DFT results

We ran r²SCAN on r²SCAN+rVV10 geometries on an F atom (bonded to Ti) of intact adsorbed TiF4 on bare α-Al2O3(0001) (coverage 0.73 per nm²) (remark: partly dissociated, with a bond stretched by over 18%; less sure, as electrons probably drifted into a level that the hole pulls down) and found that its atoms-in-molecules (AIM) charge on F with the core vacancy present and its charge counted is 0.06 e and its screening electrons gained by the adsorbate with the core hole (Bader count, which overstates charge transfer) is 0.42.
When an In atom (bonded to 5 O; 2.64 Å from the defect) at interstitial H (charge +1; as a hydroxyl; nearest metals In at 2.5 Å, In at 2.6 Å, In at 2.7 Å, In at 2.7 Å and Ga at 3.2 Å) in indium gallium oxide (amorphous, 2 In per 1 Ga) is calculated with HSE06 on r²SCAN geometries (remark: such values missed their lab check, which had only other elements; a learned potential made the glass), the ¹¹⁵In NMR quadrupolar coupling parameter C_Q is 135 MHz.
When F adsorbed on clean Au(100), coverage 0.7 nm⁻² (1.34 nm² cell) is calculated with r²SCAN+rVV10, the pre-modification mean Bader charge of surface Au that becomes bonded to 1 added F is -0.04 e, the final-state mean Bader charge of surface gold bonded to 1 added F is 0.18 e, the average initial length of the Au–Au back bonds left unbroken by the modification, for surface Au atoms that bond to 1 added F is 2.891 Å and the average backbond length to Au after the modification for surface Au bound to 1 of the added F (intact backbonds only) is 2.949 Å.
When Fe on Ga's site next to a vacancy of Ga in wurtzite GaN in P63mc (net spin 2 μB at charge 0 and 3 μB at charge -1) is calculated with DD-r²SCAN + one-dimensional multiphonon theory with HSE06 coupling (remark: the spin is unsure; may be a broken-symmetry spin state; the carrier changes its orbital on the way; from an extrapolated curve; other routes probably dominate; such values missed their lab check badly, and real capture can be far faster), the electron-capture cross section of the 0 charge state at 300 K, direct multiphonon process is 1.4e-24 cm².
We ran DD-PBE0 on HSE06 geometries on the point defect Ru_{Zr} in m-zirconium oxide (charge +2, spin 1, about C1 symmetry) (remark: the ground state is unsure) and found that its combined contribution of all oxygen atoms to the net spin magnetisation is 0.64 electrons, its combined contribution of all ruthenium atoms to the net spin magnetisation is 1.35 electrons and its combined contribution of all zirconium atoms to the net spin magnetisation is 0.01 electrons.
When Ti at the coincidence heterointerface of Ir(111) on Si-terminated 3C-SiC(111) (one solute atom per 0.77 nm², matched at 4:3 surface cells, rotated by 30°, SiC strained by 1.9% and 1.9%) is calculated with DFT (r2SCAN) (remark: this method missed its lab check; an idealized interface, with no sites tried inside the SiC; the conductor would break within itself first; includes a transfer of charge that parted faces wouldn't have), the Rice-Wang ΔW_sep per solute, solute retained on the cleaved SiC surface (< 0 embrittling) is 2.84 eV and the ΔW_sep (solute on the SiC fracture surface) is 0.59 J/m2.
When the dissociation of adsorbed AlI3 into adsorbed AlI2 and I on the Cl-covered, Al-terminated Al3Ti(110) surface (10.0 Cl nm⁻²) (1.4 nm² cell) is calculated with harmonic transition-state theory on optB88-vdW//rev-vdW-DF2 (remark: the same calculation in rev-vdW-DF2 missed its lab check on clean surfaces' barriers; the layer has a lower arrangement that the search missed; the surface itself rearranges; may include a further rebuilding of the surface; may be too fast, as any rise to the separated fragments isn't counted), the log10 of the probability of reaction per impinging gas molecule at 300 °C, provided the layer does not block it is -7.5.
We ran harmonic transition-state theory on optB88-vdW//rev-vdW-DF2 on the formation of 2 SiH3_ads from Si2H6_ads on the Mo(110) surface initially covered with 2.3 × 10¹⁴ Cp per cm² (1.75 nm² cell) (remark: the same calculation in rev-vdW-DF2 missed its lab check on clean surfaces' barriers; the path may rise further; only an estimate, as no saddle converged) and found that its log10(k_rev/s⁻¹) at 300 °C, per site at unit coverages is -20.0.
When an ordered monolayer of the thiol C11H24OS (R-SH → RS* + ½ H2, R = 11-hydroxyundecyl) on clean Al(111) single-crystal surface (4.84 molecules per nm², 1 per cell) is calculated with rev-vdW-DF2 (remark: this kind of calculation missed its lab check; such changes were mostly too negative; a thicker slab binds a little more weakly), the work function difference (coated minus uncoated) is -0.71 eV.
When the point defect Ag_{Sn} in rutile stannic oxide (net spin 0 μB at charge +1 and 1 μB at charge 0) is calculated with HSE06 + one-dimensional multiphonon theory (remark: the carrier changes its orbital on the way; from an extrapolated curve; other routes probably dominate; such values missed their lab check badly, and real capture can be far faster), the electron-capture cross section of the +1 charge state at 300 K, direct multiphonon process is 8.8e-18 cm², the electron-capture cross section of the +1 charge state at 150 K, direct multiphonon process is 6.8e-18 cm², the electron-capture cross section of the +1 charge state at 450 K, direct multiphonon process is 1.8e-17 cm², the electron trapping coefficient at 300 K via direct multiphonon emission, trap charge state +1 prior to capture is 2.1e-10 cm³/s and the apparent activation energy for thermally activated electron capture, from σn(T) near 300 K, capture at charge +1 is 0.03 eV.
We ran TASK on r²SCAN geometries on Zn2SnO4 (P4122) with 12.5% of the Zn sites occupied by Sb (3.1×10²¹ cm⁻³) (periodic array of neutral dopants, site beside 4 O, at the undoped r2SCAN lattice, site symmetry 2, no spin-orbit coupling) (remark: the same calculation in HSE06 missed its lab check) and found that its optical effective mass for E ∥ c (pure host, rigid bands, equal electron count) is 0.599 m_0 and its in-plane (⊥ c) electron optical mass for the rigid-band host at equal carrier concentration is 0.630 m_0.
We ran DFT (r2SCAN) on Si replacing Ni at the metastable variant of the coincidence interface between NiAl(110) and wurtzite AlN(000-1) with N termination (one solute atom per 0.93 nm², matched at 8:11 surface cells, rotated by 12.4°, AlN strained by 3.7% and -2.7%) (remark: not checked against measurements; an idealized interface, with no sites tried inside the AlN; the clean interface may be only metastable) and found that its ΔE_seg for the lowest-energy segregation site, bulk NiAl substitutional reference (negative = attractive) is -2.69 eV.
We ran DFT (r2SCAN) on a Ga atom (bonded to 4 O at 1.79 to 1.93 Å) in gallium zinc oxide (amorphous, 1 Ga per 5 Zn) (defect-free, quenched sample 7) (remark: such values missed their lab check; a learned potential made the glass) and found that its C_Q(⁷¹Ga) is -22.7 MHz and its EFG tensor asymmetry is 0.66.
We ran rev-vdW-DF2 with HSE06 band edges on Be on Ta's site in ferroelectric LiTaO3 in R3c (with the pure elements as reservoirs) (remark: not checked against measurements) and found that its formation energy with the Fermi level at midgap is 5.93 eV and its defect charge state q (EF at midgap) is -3 e.
We ran r²SCAN on r²SCAN+rVV10 geometries on an isolated slab with 8 metal-atom layers built from bulk P21/c Hf0.5Zr0.5O2 in the (011) orientation (Hf and Zr in alternate planes, with 3 × (O replaced by 2 F) on each face per 38 Å² cell) (remark: not checked against measurements) and found that its absolute vacuum-level difference between the two surfaces is 0.01 eV.
We ran hybrid DFT (HSE06) on the Sn_{Ga}–O_{As} complex in zinc-blende gallium(III) arsenide in F-43m, No. 216 (charge +1, spin 1/2, about C3v symmetry, nucleus: O with 3 Ga at 2.02 to 2.03 Å, part of the defect, 2.97 Å from the atom with the most spin) (remark: this charge is never the stable one) and found that its p-orbital spin population in the atom's PAW sphere is 0.055 electrons.
When a surface O atom (bonded to Hf, and to Si of the adsorbate; 0.1 Å above the adsorbate-free surface's top heavy atom) beside reacted SiMeCl3 (split into CH3Cl2Si (on Hf and O) and Cl (on Hf)) on OH-terminated m-HfO2(-111) (terminal OH: 2.3 nm⁻², bridging OH: 2.3 nm⁻²) (coverage 0.76 per nm²) is calculated with r²SCAN ΔSCF on r²SCAN+rVV10 geometries (remark: its lab check passed, but had no case like this; other products may be lower), the binding energy Eb of the oxygen 1s level with respect to the vacuum level of the surface without adsorbates (calibrated to one measured line) is 535.97 eV, the O 1s core-level shift with respect to the substrate line is 0.77 eV, the O 1s CLS in the initial-state approximation, relative to the substrate peak is 0.03 eV and the final-state contribution to the O 1s core-level shift relative to the substrate peak is 0.74 eV.
When the point defect P_{i} in CoAl (cobalt aluminide) in Pm-3m, No. 221 (under 1 bar of P2, if no compound forms) is calculated with PBEsol on rescaled r²SCAN geometries (remark: not checked against measurements; run without spin, though r2SCAN would give the crystal moments; the small cell strains the interstitial, raising its energy), the log₁₀ solubility of P (P/host atomic ratio) at 100 °C is -63.2, the log₁₀ solubility of P (P/host atomic ratio) at 400 °C is -36.9 and the log₁₀ solubility of P (P/host atomic ratio) at 800 °C is -24.6.
When antimony at the coincidence-lattice interface of copper (111) with the nitrogen-terminated (111) face of TiN (one solute atom per 0.66 nm², matched at 4:3 surface cells, rotated by 30°, TiN strained by -2.4% and -2.4%) is calculated with DFT (r2SCAN) (remark: not checked against measurements; an idealized interface, with no sites tried inside the TiN), the solute segregation energy to the free Cu fracture surface relative to a substitutional site in bulk Cu (negative if bound) is -1.94 eV.
We ran rev-vdW-DF2 on the band of the Si-O stretch of OH bonded to Si (mixed with the motion of the slab's own bonds; 2 modes per cell) at the reacting site after the step O-H* + BCl3 → O-BCl2* + HCl on SiO2(101) (α-cristobalite, 4.9 single silanols/nm²) (1.6 nm² cell) (remark: the product may have lower forms) and found that its mean length of the bonds involved in the stretch is 1.635 Å.
We ran r²SCAN with a full core hole on an O atom (neighbours Ga at 1.81 Å (which has 4 O), Zn at 1.97 Å (4 O), Zn at 2.04 Å (5 O)) in melt-quenched amorphous InGaZnO4 (quench rate 3 K/ps) (defect-free, quenched sample 6, 1 eV broadening, energy scale calibrated to ZnO's measured peak) (remark: such values missed their lab check; a learned potential made the glass) and found that its O K-edge onset energy (σ = 0.25 Mb) is 531.72 eV, its center of gravity of the O K-edge absorption from 528 to 548 eV is 538.40 eV, its energy of the 1st of 2 peaks in the oxygen K-edge X-ray absorption spectrum is 534.0 eV and its O K-edge NEXAFS peak energy (2nd peak out of 2) is 541.0 eV.
We ran PBEsol on HSE06 geometries on Fe on Ga's site next to Li on Ga's site in β-Ga2O3 in C2/m (charge +1, spin 3, on the Ga site with 4 O at a mean 1.84 Å and the Ga site with 6 O at a mean 2.00 Å, about C1 symmetry, nucleus: Ga with 4 O at 1.82 to 1.90 Å, 5.42 Å from the atom with the most spin) (remark: not a gapped ground state in this method; the sign means little, as η is near 1) and found that its e²qQ/h for ⁶⁹Ga is 18.4 MHz.
When the gas-phase abstraction Cu(P(CH3)3)(acac) + CH3 → Cu(CH3C(O)CHC(CH2)O)(P(CH3)3) + CH4 (acac: acetylacetonate) is calculated with PBE0-D3(BJ)//ωB97X-D3(BJ) (remark: the same calculation in ωB97M-V missed its lab check on activation energies), the enthalpy barrier at 298 K with respect to the free reactants on the doublet potential energy surface is 25.4 kJ/mol.
We ran r²SCAN+rVV10 on an unsupported (110) slab of rutile SnO2 (space group P42/mnm) containing 6 cation layers (2×1 cell, bare, doped with 2 Al for Sn and 1 O vacancy per 43 Å² cell, dopants in the outermost cation layer) (remark: not checked against measurements; the k-mesh can miss a band edge) and found that its depth of the valence band maximum below the vacuum level of the face near the dopants is 7.81 eV, its energy from the valence band maximum to the vacuum level at the far face is 7.76 eV, its electron affinity χ on the dopant side is 6.42 eV, its E_vac − E_CBM at the far surface is 6.37 eV and its theoretical band gap (counting any surface states) is 1.4 eV.